{"compound": "HfPtPdAg", "space_group": "I4̄m2, tetragonal", "method": "HSE06", "electronic density of states near the Fermi level (within about 0.2 eV) [states/eV per atom]": 0.292, "mean Fermi speed [10⁵ m/s]": 6.931, "VRH shear modulus G [GPa]": 76.52, "Young's modulus (Voigt–Reuss–Hill average) [GPa]": 201.4, "elastic modulus C11 [GPa]": 237.5, "elastic modulus C12 [GPa]": 143.2}
{"compound": "PdNi₂Ga", "space_group": "P4/mmm, tetragonal", "method": "LAK", "electronic density of states near the Fermi level (within about 0.2 eV) [states/eV per atom]": 0.487, "mean Fermi speed [10⁵ m/s]": 3.439, "spin polarization near the Fermi level [%]": -55.58, "maximum local spin moment [μB]": 0.567}
{"compound": "ZrTi₂Si₂", "space_group": "P4/mbm, tetragonal", "method": "vdW-DF-cx", "electronic density of states near the Fermi level (within about 0.2 eV) [states/eV per atom]": 0.771}
{"compound": "Ba₄Pt", "space_group": "P2/m, monoclinic", "method": "GAM", "electronic density of states near the Fermi level (within about 0.2 eV) [states/eV per atom]": 0.880}
{"compound": "MgYIr₂Ga₂", "space_group": "P3̄m1, trigonal", "method": "r2SCAN", "electronic density of states near the Fermi level (within about 0.2 eV) [states/eV per atom]": 0.246}
{"compound": "Ba2Li2CoO2Se2", "space_group": "I4/mmm", "method": "rVV10", "electronic density of states near the Fermi level (within about 0.2 eV) [states/eV per atom]": 0.305, "spin polarization near the Fermi level [%]": -77.57, "maximum local spin moment [μB]": 1.913}
{"compound": "B2 CoGa", "system": "uniaxial [001] strain of +2%", "method": "SG4", "remark": "doubtful: the average over energy may be far from the value at the Fermi level itself, and can even change the other way", "electronic density of states near the Fermi level (within about 0.2 eV) [states/eV per atom]": 0.613, "mean Fermi speed [10⁵ m/s]": 2.851}
{"compound": "RhCuAl₂", "space_group": "Pmmm, orthorhombic", "system": "in the unit cell of AgCuAl₂", "method": "LDA", "electronic density of states near the Fermi level (within about 0.2 eV) [states/eV per atom]": 0.337, "mean Fermi speed [10⁵ m/s]": 7.707}
{"compound": "TiCo₂Pt", "space_group": "P4/mmm, tetragonal", "system": "under biaxial strain of -2.25% in the (001) plane", "method": "r2SCAN+rVV10", "remark": "doubtful", "electronic density of states near the Fermi level (within about 0.2 eV) [states/eV per atom]": 0.473, "mean Fermi speed [10⁵ m/s]": 3.248, "spin polarization near the Fermi level [%]": -89.18, "maximum local spin moment [μB]": 1.407, "E(ε) − E(0) [meV per atom]": 15.66, "mean in-plane stress σ_∥ (positive = tensile) [GPa]": -8.971}
{"compound": "Mg3Y4Al", "space_group": "P4/mmm", "method": "optB86b-vdW", "electronic density of states near the Fermi level (within about 0.2 eV) [states/eV per atom]": 0.968}
{"compound": "Rb2PdF5", "space_group": "P4/mmm", "system": "+2.4% biaxial strain in the (100) plane, other dimensions held", "method": "MS0", "electronic density of states near the Fermi level (within about 0.2 eV) [states/eV per atom]": 0.071}
{"compound": "Ta₆RuCo", "space_group": "Pm3̄, cubic", "method": "r2SCAN", "electronic density of states near the Fermi level (within about 0.2 eV) [states/eV per atom]": 0.624}
{"compound": "HgSnSe", "space_group": "Cmme", "system": "-2% biaxial strain in the (001) plane", "method": "rVV10", "electronic density of states near the Fermi level (within about 0.2 eV) [states/eV per atom]": 0.126, "E(ε) − E(0) [meV per atom]": 7.637, "mean in-plane stress σ_∥ (positive = tensile) [GPa]": -2.286}
{"compound": "InCu", "space_group": "P6₃/mmc, hexagonal", "system": "10 GPa", "method": "HSE06", "electronic density of states near the Fermi level (within about 0.2 eV) [states/eV per atom]": 0.356, "mean Fermi speed [10⁵ m/s]": 12.56}
{"compound": "SrAuBi", "space_group": "I41md", "method": "HISS", "electronic density of states near the Fermi level (within about 0.2 eV) [states/eV per atom]": 0.211}
{"compound": "Gd₂B", "space_group": "R3̄m, rhombohedral", "method": "PBEsol", "electronic density of states near the Fermi level (within about 0.2 eV) [states/eV per atom]": 1.564, "mean Fermi speed [10⁵ m/s]": 1.638, "spin polarization near the Fermi level [%]": -3.75, "maximum local spin moment [μB]": 7.004}
{"compound": "Zn₄SnSb", "space_group": "P4/mmm, tetragonal", "method": "PBEsol", "remark": "doubtful", "electronic density of states near the Fermi level (within about 0.2 eV) [states/eV per atom]": 0.285}
{"compound": "ordered LaHg₀.₇₅Zn₀.₂₅", "space_group": "P4/mmm, tetragonal", "system": "8 GPa", "method": "OFR2", "electronic density of states near the Fermi level (within about 0.2 eV) [states/eV per atom]": 0.897}
{"compound": "Tl₂MoCl₆", "space_group": "Fm3̄m, cubic", "method": "MS2", "electronic density of states near the Fermi level (within about 0.2 eV) [states/eV per atom]": 0.635, "spin polarization near the Fermi level [%]": 100, "maximum local spin moment [μB]": 1.764}
{"compound": "TiPd₅Si₄", "space_group": "P4/mmm, tetragonal", "system": "in the unit cell of TiRu₅Si₄", "method": "LDA", "electronic density of states near the Fermi level (within about 0.2 eV) [states/eV per atom]": 0.563, "maximum local spin moment [μB]": 0.000}
{"compound": "VTi3C2Si2", "space_group": "Pmm2", "method": "r2SCAN", "electronic density of states near the Fermi level (within about 0.2 eV) [states/eV per atom]": 0.527}
{"compound": "HfPt₂Ni", "space_group": "P4/mmm, tetragonal", "method": "LAK", "electronic density of states near the Fermi level (within about 0.2 eV) [states/eV per atom]": 0.158, "mean Fermi speed [10⁵ m/s]": 3.652}
{"compound": "SrCoRuGe2", "space_group": "I-4m2", "method": "PBEsol", "electronic density of states near the Fermi level (within about 0.2 eV) [states/eV per atom]": 0.516, "VRH shear modulus G [GPa]": 58.10, "Young's modulus (Voigt–Reuss–Hill average) [GPa]": 143.8, "elastic modulus C11 [GPa]": 179.7, "elastic modulus C12 [GPa]": 69.72, "elastic modulus C13 [GPa]": 58.33}
{"compound": "trinickel aluminide", "space_group": "Fm3̄m, cubic", "method": "HSE06", "electronic density of states near the Fermi level (within about 0.2 eV) [states/eV per atom]": 0.357, "mean Fermi speed [10⁵ m/s]": 5.471}
{"compound": "Mg₂Cu₂Al", "space_group": "Immm, orthorhombic", "system": "in the unit cell of Mg₂Pd₂Al", "method": "PBEsol", "electronic density of states near the Fermi level (within about 0.2 eV) [states/eV per atom]": 0.296, "orientationally averaged unscreened plasma frequency [eV]": 6.784, "product of resistivity and electron mean free path, averaged over directions [10⁻¹⁶ Ω m²]": 10.99}
{"compound": "Sc₂SbSe", "space_group": "R3̄m, rhombohedral", "method": "PBEsol", "electronic density of states near the Fermi level (within about 0.2 eV) [states/eV per atom]": 0.480, "mean Fermi speed [10⁵ m/s]": 4.854}
{"compound": "TiZnAl", "space_group": "P6̄m2, hexagonal", "system": "in the unit cell of TiZnGa", "method": "HSE06", "electronic density of states near the Fermi level (within about 0.2 eV) [states/eV per atom]": 0.311, "mean Fermi speed [10⁵ m/s]": 4.896}
{"compound": "Hf₅In", "space_group": "P4/mmm, tetragonal", "system": "in the unit cell of Nb₅In", "method": "r2SCAN", "electronic density of states near the Fermi level (within about 0.2 eV) [states/eV per atom]": 1.123, "orientationally averaged unscreened plasma frequency [eV]": 4.483, "Drude plasma frequency for light polarized in the basal plane [eV]": 5.245, "intraband plasma frequency ω_p (E ∥ c) [eV]": 2.296, "product of resistivity and electron mean free path, averaged over directions [10⁻¹⁶ Ω m²]": 9.109, "ab-plane ρ × λ [10⁻¹⁶ Ω m²]": 6.886}
{"compound": "Nb₂TiMo₄", "space_group": "R3m, rhombohedral", "method": "HSE06", "electronic density of states near the Fermi level (within about 0.2 eV) [states/eV per atom]": 0.690}
{"compound": "ordered Sr₀.₅Ca₀.₅", "space_group": "R3̄m, rhombohedral", "method": "r2SCAN", "electronic density of states near the Fermi level (within about 0.2 eV) [states/eV per atom]": 1.269, "mean Fermi speed [10⁵ m/s]": 3.734, "orientationally averaged unscreened plasma frequency [eV]": 3.922, "Drude plasma frequency for light polarized in the basal plane [eV]": 3.959, "intraband plasma frequency ω_p (E ∥ c) [eV]": 3.848, "product of resistivity and electron mean free path, averaged over directions [10⁻¹⁶ Ω m²]": 13.84}
{"compound": "V6Mo", "space_group": "R-3", "system": "-1.5% biaxial strain in the (0001) plane", "method": "PBEsol", "electronic density of states near the Fermi level (within about 0.2 eV) [states/eV per atom]": 1.435, "E(ε) − E(0) [meV per atom]": 3.807, "mean in-plane stress σ_∥ (positive = tensile) [GPa]": -2.654}
{"compound": "Ti3P", "space_group": "Pm-3n", "method": "optB88-vdW", "electronic density of states near the Fermi level (within about 0.2 eV) [states/eV per atom]": 1.480}